Simulation summary

When orthorhombic InGa2Sb3 (Imm2, No. 44) is calculated with GGA-PBE, the lattice constant a is 4.492 Å, the lattice constant b is 13.47 Å, the lattice constant c is 6.357 Å, the density is 5.347 g/cm³, the mean distance to the nearest neighbour is 2.718 Å and the shortest distance between two atoms is 2.693 Å. We ran GGA-PBE on NiSi2 (Fm-3m) and found that its lattice constant a is 5.443 Å, its density is 4.730 g/cm³, its mean distance to the nearest neighbour is 2.357 Å and its shortest distance between two atoms is 2.357 Å. In experiments on it, a = 5.41 Å (C1 (CaF2 type)) and the density is 4.859 g/cm³ (C1, X-ray).